Gd3MnGaS7 (P63): calculated and measured properties

### Lattice constant c
| source | value | notes |
|---|---|---|
| PBE+U | 6.173 Å | calculated |
| measured | 6.07 Å | - |

### Lattice constant a
| source | value | notes |
|---|---|---|
| PBE+U | 9.805 Å | calculated |
| measured | 9.7 Å | - |